First-principles data

Calculations on the reaction NH2* + aniline → NHPh* + NH3 on aminated monoclinic HfO2(001) with 3.8 × 10¹⁴ cm⁻² bridging NH2 and 3.8 × 10¹⁴ cm⁻² bridging OH (1.06 nm² cell) with HSE06-D3(BJ)//r2SCAN+rVV10 (remark: not checked against measurements; the slab has a lower form) yield an energy change of reaction from isolated reactants to adsorbed products of -0.30 eV, a reaction energy between isolated reactants and isolated products of 0.00 eV and a ΔE_des (gaseous product) of 0.29 eV.
With optB88-vdW//rev-vdW-DF2, we obtain for the dissociation step *CCHCHCHCO → *CHCHCHC + *CO on the (111) facet of Rh (remark: not checked against measurements) a reaction energy with each species adsorbed separately of -0.60 eV.
Calculations on the reaction Ta(NH)Br* → TaNBr* + H* on N-terminated ε-TaN(10-11) with r2SCAN+rVV10//rev-vdW-DF2 (remark: this method puts whole depositions too far uphill) yield a reaction energy with each species adsorbed separately of -0.69 eV.
Calculations on the reaction B-C + NH3 → B-NH2 + H-C of one molecule with one B-C bond in H-containing amorphous SiBCN (8 at.% H, simulated as Si28B24N54C8H10) (lowest found in a search over such bonds) with PBE0-D3(BJ) on r2SCAN+rVV10 geometries (remark: the same calculation in r2SCAN+rVV10 missed its lab check on reaction energies; the glass is a bond-switching model; this glass's gap and easiest reactions may be those of defects) yield an energy of the product minus that of the free molecule plus the empty glass of -2.10 eV.
With r2SCAN on r2SCAN+rVV10 geometries, we obtain for the reaction Al-O + H2 → Al-H + H-O of one molecule with one Al-O bond in amorphous Al2O3 (mean over 3 typical bonds) (remark: the same calculation in r2SCAN+rVV10 missed its lab check on reaction energies; a learned potential made the glass; the search is unsure in glasses with a metal; many such bonds gave no path; at some sites the attacked bond doesn't fully break) an energy of the product minus that of the free molecule plus the empty glass of 1.91 eV.
Calculations on the etch step F2(g) → F (on a further Si and a further Si) + F (on the site's neighbour Si), with the surface's Si-Si parted (the first reaction of F2 near the Si-Si back bond of (*Si)2(*SiF)SiF; biaxially strained by +2%) on fluorine-passivated Si(100)-2×1 surface with one fluorine atom on each dimer atom (1.23 nm² cell) with rev-vdW-DF2//r2SCAN+rVV10 (remark: not checked against measurements) yield an E(product) − E(separated reactants) of -5.74 eV.
With optB88-vdW//rev-vdW-DF2, we obtain for the reaction TaCp(CO)4* → Ta(CO)4* + (Cp)* on Al-terminated Al3Ta(110) (remark: this method puts whole depositions too far uphill) a reaction energy with each species adsorbed separately of -1.07 eV.
Calculations on *Mo(NH)Br2 → *MoBr2 + *NH on β-Mo2N(001) (Mo/N-terminated) with r2SCAN+rVV10//rev-vdW-DF2 (remark: this method puts whole depositions too far uphill) yield a reaction energy with each species adsorbed separately of -0.01 eV.
Calculations on loss of one Cl atom from adsorbed AlCl3F to the surface, forming AlCl2F* and Cl*, on Al-terminated Al3Ti(110) with rev-vdW-DF2 (remark: this method puts whole depositions too far uphill) yield a reaction energy with each species adsorbed separately of -0.26 eV.
Calculations on the reaction HCl* + O* → OH* + Cl* on Al-terminated γ-TiAl(110) with r2SCAN+rVV10//rev-vdW-DF2 (remark: not checked against measurements; the slab's lower magnetic state isn't used) yield a reaction energy with each species adsorbed separately of -0.35 eV.
With RPBE//rev-vdW-DF2, we obtain for the reaction cyclo[CH(Si)CHCHCHCH]* → (Cp)* + Si* on Si-terminated NbSi2(10-12) (remark: not checked against measurements) a reaction energy with each species adsorbed separately of 0.12 eV.
With optB88-vdW//rev-vdW-DF2, we obtain for the reaction MoCl5* + SiH3* → MoCl4* + SiH3Cl* on Si-terminated hexagonal MoSi2(10-11) (remark: this method puts whole depositions too far uphill; the surface itself rearranges) a reaction energy with each species adsorbed separately of 0.30 eV.
Calculations on the reaction CH2N* → HCN* + H* on W(110) with r2SCAN+rVV10//rev-vdW-DF2 (remark: not checked against measurements) yield a reaction energy with each species adsorbed separately of -1.12 eV.
With rev-vdW-DF2, we obtain for the dissociation of Si(CH3)(OC(CH3)(CHC(CH3)(O)))* into SiOC(CH3)(CHC(CH3)(O))* and CH3* on the Ir(111) surface (remark: not checked against measurements) a reaction energy with each species adsorbed separately of 0.69 eV.
Calculations on the reaction Ni(tmeda)Cl2* → NiCl2* + tmeda* on Si-terminated NiSi2(111) (tmeda: tetramethylethylenediamine) with r2SCAN+rVV10//rev-vdW-DF2 (remark: this method puts whole depositions too far uphill; may be bound too weakly, as this method favours another spin) yield a reaction energy with each species adsorbed separately of -0.65 eV.
Calculations on the reaction [C2H3O2]* + Mo(PhEt)2 → [C2H3O2]Mo(PhEt)* + PhEt (Mo(PhEt)2 = bis(ethylbenzene)molybdenum) at a full inhibitor layer of acetic acid (bound by AcOH + OH* → C2H3O2* + H2O; 3.4 per nm²) on amorphous SiO2 surface with an OH density of 4.1 nm⁻² (1.45 nm² cell) with rev-vdW-DF2//r2SCAN+rVV10 (remark: not checked against measurements; one patch of a glass that a learned potential made; the separated products may be too high; the slab has a lower form) yield a reaction energy between isolated reactants and isolated products of 1.01 eV.
Calculations on the reaction Al(N(CH3)2)(Cp)* → Al(Cp)* + N(CH3)2* on Al-terminated θ-CuAl2(001) with r2SCAN+rVV10//rev-vdW-DF2 (remark: this method puts whole depositions too far uphill) yield a reaction energy with each species adsorbed separately of 0.36 eV.
Calculations on the reaction NH* + O* → OH* + N* on Ni(111) with rev-vdW-DF2 (remark: not checked against measurements) yield a reaction energy with each species adsorbed separately of 0.51 eV.
With rev-vdW-DF2, we obtain for the reaction Al(acac)(CH3)2* → Al(CH3)2* + acac* on Ru(10-15) (acac: acetylacetonate) (remark: this method puts whole depositions too far uphill) a reaction energy with each species adsorbed separately of -0.28 eV.
With r2SCAN+rVV10//rev-vdW-DF2, we obtain for the reaction Co(tmeda)* → Co* + tmeda* on Si-terminated CoSi2(111) precovered with 2.7 Co per nm² (1.12 nm² cell, tmeda: tetramethylethylenediamine) (remark: this method puts whole depositions too far uphill; may include the slab's own magnetism) a reaction energy with each species adsorbed separately of 0.02 eV.
Calculations on the reaction Ir(acac)2* → Ir(acac)* + acac* on Al/Ir-terminated IrAl(110) (acac: acetylacetonate) with rev-vdW-DF2 (remark: this method puts whole depositions too far uphill) yield a reaction energy with each species adsorbed separately of -0.31 eV.
With r2SCAN+rVV10//rev-vdW-DF2, we obtain for C2H2(ads) → CHC(ads) + H(ads) on NiSi(111) with mixed Ni/Si termination (remark: not checked against measurements) a reaction energy with each species adsorbed separately of 0.73 eV.
With r2SCAN+rVV10//rev-vdW-DF2, we obtain for the surface reaction Ti(CH3CH(CH3)O)(NH)(ads) + H(ads) → Ti(NH)(ads) + CH3CH(CH3)OH(ads) on N/Ti-terminated TiN(100) (remark: this method puts whole depositions too far uphill) a reaction energy with each species adsorbed separately of 2.17 eV.
Calculations on CF(ads) → C(ads) + F(ads) on Co(0001) with rev-vdW-DF2 (remark: not checked against measurements) yield a reaction energy with each species adsorbed separately of -0.19 eV.
With r2SCAN+rVV10//rev-vdW-DF2, we obtain for the reaction Al(Me-amd)I* → AlI* + Me-amd* on Al/Rh-terminated RhAl(110) (Me-amd: N,N'-dimethylacetamidinate) (remark: this method puts whole depositions too far uphill; a pose with a barely broken bond is lower) a reaction energy with each species adsorbed separately of 0.57 eV.
Calculations on CO(ads) → C(ads) + O(ads) on Mo(111) with RPBE//rev-vdW-DF2 (remark: not checked against measurements) yield a reaction energy with each species adsorbed separately of -0.62 eV.
Calculations on the reaction Si-N + NH3 → Si-NH2 + H-N of one molecule with one Si-N bond in non-crystalline Si2N2O (at one 1.75 Å bond picked as typical, with the attacked Si bonded to 4 N, and the leaving N to 3 Si at angles of 90° and 151° to the bond) with rev-vdW-DF2 on r2SCAN+rVV10 geometries (remark: the same calculation in r2SCAN+rVV10 missed its lab check on reaction energies; a learned potential made the glass) yield an energy of the product minus that of the free molecule plus the empty glass of 2.27 eV.
Calculations on the reaction [C4H9S]* + Ru(tmm)(CO)3 → [C4H9S]Ru(tmm)(CO)2* + CO (Ru(tmm)(CO)3 = tricarbonyl(trimethylenemethane)ruthenium) at a full inhibitor layer of butanethiol (bound by BuSH → C4H9S* + ½ H2; 6.1 per nm²), less one molecule per cell, on Cu (111), bare (1.48 nm² cell) with optB88-vdW//r2SCAN+rVV10 (remark: not checked against measurements) yield an energy change of reaction from isolated reactants to adsorbed products of 1.35 eV and a reaction energy between isolated reactants and isolated products of 1.77 eV.
Calculations on the dissociation of adsorbed Ru(OH) into adsorbed Ru and adsorbed OH on the Al-terminated RuAl(100) surface with optB88-vdW//rev-vdW-DF2 (remark: this method puts whole depositions too far uphill) yield a reaction energy with each species adsorbed separately of -0.53 eV.
Calculations on the reaction HCN* → CN* + H* on Hf/N-terminated HfN(100) with rev-vdW-DF2 (remark: not checked against measurements; the program warned about an electronic state) yield a reaction energy with each species adsorbed separately of -0.39 eV.
With HSE06-D3(BJ)//r2SCAN+rVV10, we obtain for the reaction Al(CH3)3(g) → Al(CH3)2* + CH3* (dissociative adsorption; Al(CH3)2 goes to the C atom and CH3 to the Si atom) at an atom of a step's edge and a top atom bonded to it (bare C and bare Si) on otherwise H-passivated 4H-SiC(0001) surface with bilayer-high steps (2.62 nm² cell) (remark: not checked against measurements) an energy of the product relative to the separated reactants of -3.74 eV.
With rev-vdW-DF2, we obtain for the surface reaction CH3N(C)CHC_ads → CH3NC_ads + CHC_ads at the Al/Co-terminated (110) surface of CoAl (remark: not checked against measurements; the program warned about an electronic state) a reaction energy with each species adsorbed separately of 0.28 eV.